Calculations on AlI (C2/m) with rev-vdW-DF2 yield a mean atomic volume of 31 Å³/atom.
Calculations on SnZnO2 (P3m1) (at 10 GPa) with PET-OMat-S (machine-learned potential) yield a mean atomic volume of 14 Å³/atom.